DFT results

1. Ta2CrWN4 (space group #6): MS2 (remark: doubtful: it includes the strain energy of another functional's geometry) energy of mixing from TaWN2 and TaCrN2 in the P-6m2 structure -56.88 meV/atom